Task: estimate the DFT (r2SCAN) result for Ba2HgSe2 [Cmcm].
Answer: bulk modulus 26 GPa

Task: estimate the DFT (r2SCAN) result for Zn5InTe6 [R3m].
Answer: bulk modulus 43 GPa

Q: What does DFT (r2SCAN) give for SrCa₃Cu₄N₄ (strontium calcium copper nitride) [P-4m2, tetragonal]?
A: The bulk modulus is 100 GPa.

Q: What does DFT (r2SCAN) give for LiCuMg2Te3 [Cmcm]?
A: The bulk modulus is 26 GPa.

Task: estimate the DFT (r2SCAN) result for Ca₄PtO₆ (calcium platinum oxide) [R-3c, rhombohedral].
Answer: bulk modulus 120 GPa

Q: What does DFT (r2SCAN) give for MgCdPN₃ [Pna2₁, orthorhombic]?
A: The bulk modulus is 161 GPa.

Task: estimate the DFT (r2SCAN) result for ZrTa11Ge24 [C222].
Answer: bulk modulus 159 GPa

Q: What does DFT (r2SCAN) give for SrCu2SiSe4 [I-42m]?
A: The bulk modulus is 52 GPa.

Q: What does r²SCAN+rVV10 give for CsNb2AsS2 [P-6m2]?
A: The bulk modulus is 96 GPa.

Task: estimate the r²SCAN+rVV10 result for Mg₄VS₅ (magnesium vanadium sulfide) [I4/m, tetragonal].
Answer: bulk modulus 85 GPa

Task: estimate the DFT (r2SCAN) result for HfZr7AgAl2Pb4N4 [Pm].
Answer: bulk modulus 99 GPa

Q: What does DFT (r2SCAN) give for GdSn₂TaV₈O₂₈ [P-1, triclinic]?
A: The bulk modulus is 18 GPa.

Task: estimate the DFT (r2SCAN) result for MnGa₃Nb₁₁WO₃₆ [P1, triclinic].
Answer: bulk modulus 102 GPa

Q: What does DFT (r2SCAN) give for MgPtMoO6 [P-421m]?
A: The bulk modulus is 193 GPa.

Q: What does DFT (r2SCAN) give for LaCoGa [C2/m]?
A: The bulk modulus is 61 GPa.

Q: What does DFT (r2SCAN) give for Co₂GaAl intermetallic [Fm-3m, cubic]?
A: The bulk modulus is 178 GPa.

Task: estimate the DFT (PBEsol) result for Ti₄C₃N [Pm-3m, cubic].
Answer: bulk modulus 279 GPa

Q: What does DFT (r2SCAN) give for Na₃Li₃BeS₄ (sodium lithium beryllium sulfide) [P6₃mc, hexagonal]?
A: The bulk modulus is 41 GPa.

Task: estimate the DFT-LDA result for diyttrium carbide (Y₂C) [R-3m, rhombohedral].
Answer: bulk modulus 65 GPa

Task: estimate the DFT (r2SCAN) result for BeGaAlO₄ (beryllium gallium aluminum oxide) [R-3, rhombohedral].
Answer: bulk modulus 167 GPa

Q: What does DFT (r2SCAN) give for LaVC₂ (lanthanum vanadium carbide) [Pnma, orthorhombic]?
A: The bulk modulus is 133 GPa.

Q: What does r²SCAN+rVV10 give for Rb3Ga13As10 [Pm-3]?
A: The bulk modulus is 56 GPa.

Task: estimate the r²SCAN+D4 result for Ge2Si5H2 [Cm].
Answer: bulk modulus 23 GPa

Q: What does DFT (r2SCAN) give for Ca4Cd3ZnHf8O24 [Pm]?
A: The bulk modulus is 175 GPa.